First-principles data

| Compound | System | Functional | Remark | Result |
|---|---|---|---|---|
| amorphous In-Zn oxide (In:Zn = 5:1) | Zn atom (bonded to 4 O; 3.07 Å from the defect) at an O vacancy (charge +2; the missing O was bonded to 2 In and 1 Zn; nearest metals Zn at 2.3 Å, In at 2.3 Å, In at 2.5 Å, Zn at 3.0 Å and Zn at 3.1 Å) | HSE06 on r2SCAN geometries | such values missed their lab check; a learned potential made the glass | C_Q (e²qQ/h) of ⁶⁷Zn -19.4 MHz |
| the reaction HCOOH* → HCOO* + H* on Ru(0001) precovered with 2.5 acac per nm² | 1.59 nm² cell, acac: acetylacetonate | RPBE//rev-vdW-DF2 | the reactant is unbound in this method, so this means little; the top lies below the separated reactants or products | activation energy from the adsorbed reactant -0.02 eV |